{"compound": "trigonal Al3Ga3P2Sb4", "space_group": "P3m1, no. 156", "system": "+1.5% uniaxial deformation along [11-20]", "method": "HSE06", "volume per atom [Å3/atom]": 26.3}
{"compound": "hexagonal PtSc3Y3Si2", "space_group": "P-62m, no. 189", "method": "vdW-DF3-opt2", "calculated VBM–CBM gap [eV]": 0.00}
{"compound": "trigonal CdCa2Te3", "space_group": "P-3m1, no. 164", "method": "PBEsol", "remark": "without LO-TO splitting", "highest Γ-point phonon frequency [cm-1]": 219}
{"compound": "VFe", "space_group": "Pm-3m", "method": "RPA@PBEsol", "remark": "doubtful: it includes the strain energy of another functional's geometry", "formation enthalpy [eV/atom]": -0.05}
{"compound": "Ti3Sn", "space_group": "Pm-3m", "system": "+1% uniaxial strain along [111]", "method": "PBEsol", "N(E) within ~0.2 eV of EF [states/eV per atom]": 1.465, "strain energy per atom [meV per atom]": 1.205, "uniaxial stress σ (positive in tension) [GPa]": 2.170}
{"compound": "TiAu3", "space_group": "P4/mmm", "method": "PBEsol", "N(E) within ~0.2 eV of EF [states/eV per atom]": 0.700, "Fermi-surface average of vF [10⁵ m/s]": 5.046}
{"compound": "rhombohedral ZnMgTlBO3Br2", "space_group": "R3, no. 146", "method": "SevenNet-l3i5 (machine-learned potential)", "GH [GPa]": 11.90, "E_Hill [GPa]": 31.82, "elastic constant C11 [GPa]": 77.31, "elastic constant C12 [GPa]": 32.79, "elastic constant C13 [GPa]": 19.49, "elastic constant C33 [GPa]": 31.40}
{"compound": "monoclinic Ti2La2GeO9", "space_group": "C2/m, no. 12", "method": "PBEsol", "remark": "doubtful", "me* [m_0]": 2.23}
{"compound": "cubic ordered Mn3Al0.5Ga0.5N", "space_group": "Fm-3m, no. 225", "method": "HSE06", "magnetization M [Bohr magnetons per atom]": 2.39}
{"compound": "tetragonal InSr2O3Cl", "space_group": "P4/nmm, no. 129", "system": "lattice parameters set to Ba2InO3Cl values", "method": "HSE06", "calculated smallest direct gap [eV]": 4.057}
{"compound": "cubic Al2Ni", "space_group": "Fm-3m, no. 225", "method": "HISS", "N(E) within ~0.4 eV of EF [states/eV per atom]": 0.355, "Γ-point frequency of the computational cell's topmost phonon branch [cm-1]": 332.8}
{"compound": "10H-SiC", "space_group": "P3m1, no. 156", "system": "-0.5% uniaxial deformation along [0001]", "measured": "unstrained SiC (6H, P63mc): static permittivity 9.66 (300 K)", "method": "PBEsol", "static εr": 10.6}
{"compound": "orthorhombic ordered Zn0.75Hg0.25S0.25Se0.5Te0.25", "space_group": "Pmm2, no. 25", "method": "HSE06", "formation enthalpy [eV/atom]": -0.67}
{"compound": "tetragonal Sc2CuAgSe4", "space_group": "I-42m, no. 121", "system": "+1.5% uniaxial deformation along [001]", "method": "r²SCAN", "strain energy per atom [meV per atom]": 0.402, "uniaxial stress σ (positive in tension) [GPa]": 0.340}
{"compound": "HgCdSTe", "space_group": "R3m", "method": "PET-OMAD-S (machine-learned potential)", "GH [GPa]": 12.38, "E_Hill [GPa]": 34.07, "elastic constant C11 [GPa]": 67.36, "elastic constant C12 [GPa]": 35.32, "elastic constant C13 [GPa]": 31.81, "elastic constant C33 [GPa]": 80.35}
{"compound": "orthorhombic ordered BeSe0.75S0.25", "space_group": "Amm2, no. 38", "method": "DD-r2SCANH", "calculated VBM–CBM gap [eV]": 4.29}